| formula | space group | method | volume per atom [Å³ per atom] |
|---|---|---|---|
| HfZrZn2In | Amm2 | DFT (r2SCAN) | 18.6 |
| Ta3VO8 | Cm | r2SCAN+U | 13.2 |
| MgNi2Ge2 | I4/mmm | DFT (r2SCAN) | 15.1 |
| TiPd9Bi2 | P4/mmm | DFT (r2SCAN) | 16.4 |